{"formula": "In2 cluster on Ag(111)", "case": "best structure from the search, no reaction with the substrate", "xc": "r2SCAN+rVV10", "remark": "this method missed its lab check", "binding energy per atom relative to isolated adatoms (positive = bound) [eV]": 0.12, "binding energy of one atom to the rest of the adsorbed cluster, relative to an isolated adatom (positive if bound) [eV]": 0.23, "per-atom atomization energy of the supported cluster, to free atoms and the bare surface [eV]": 2.53}